| crystal | space group | functional | electron effective mass m* [mₑ] |
|---|---|---|---|
| Rb3CaGe2Cl9 | P-3m1 | r²SCAN+rVV10 | 0.67 |
| CdZnO2 | Cm | r²SCAN | 0.13 |
| thallium nickel selenide (Tl2Ni3Se4) | Fmmm, #69 | r²SCAN | 0.45 |
| cesium copper magnesium sulfide (CsCuMgS2) | Cmme, #67 | r²SCAN+rVV10 | 0.43 |
| Ba2TeS | Pmmn, #59 | r²SCAN+rVV10 | 0.44 |
| C20H18N4NiO6 | P-1, #2 | r²SCAN+rVV10 | 13.00 |
| sodium lithium neptunium nitride (Na3LiNp2N6) | C2/m, #12 | r²SCAN | 4.30 |
| Nd2LiHO3 | Immm, #71 | r²SCAN | 0.54 |
| calcium manganese nitride (Ca7MnN6) | Pbcn, #60 | r²SCAN | 5.50 |
| KHf(CO3)(PO4) | P21 | r²SCAN | 5.80 |
| zirconium titanium nickel antimonide (Zr2TiNi4Sb4) | I-42m, #121 | r²SCAN | 0.93 |
| TaCr2LaBa2O8 | P4/mmm, #123 | r²SCAN+U | 0.47 |
| Ag3SbSe2S2 | C2, #5 | r²SCAN+rVV10 | 0.20 |
| KCrO6I | P21/c, #14 | r²SCAN+rVV10 | 6.80 |
| magnesium nickel fluoride (MgNi2F6) | P-31m, #162 | r²SCAN+U | 43.00 |
| AlP3N3HBr4Cl6 | P-1, #2 | r²SCAN+rVV10 | 27.00 |